crystal & case & theory & remark & mean length of the stretching bonds [Å] \\
\hline
bare p(2x2) Si(100) slab with buckled Si–Si dimers & band of the symmetric C-H stretch of CH3 bonded to N (the higher in wavenumber of 2 such; one mode per cell) at the reacting site after the step Hf(NEtMe)4 → Hf(NEtMe)3* + NEtMe*, cell covering 1.2 square nanometres & rev-vdW-DF2 & the product may have lower forms & 1.106 \\
α-cristobalite SiO2(101) with 4.9 single silanols per nm² & band of the Si-H stretch of SiH3 bonded to O (2 modes per cell) at the reacting site after the step Hf-O-H* + SiH3(NiPr2) → Hf-O-SiH3* + HNiPr2 (earlier: HfCl4 binds at O-H and loses Cl as HCl, then H2O replaces the grafted group's Cl with OH, releasing HCl (three times)), 1.6 nm² cell & rev-vdW-DF2 & the product may have lower forms & 1.493 \\